{"formula": "zirconium vanadium nitride Zr2VN2", "sg": "C2/m, no. 12", "case": "(110) face, film 12.3 angstroms in thickness", "xc": "r²SCAN+SOC", "density of states within about 0.2 eV of the Fermi level [states/eV per atom]": 0.524}
{"formula": "strontium nickel copper silicide Sr2NiCu3Si2", "sg": "P3m1, no. 156", "case": "(11-20) face, film 6.1 angstroms in thickness", "xc": "DFT-PBEsol", "density of states within about 0.2 eV of the Fermi level [states/eV per atom]": 0.697}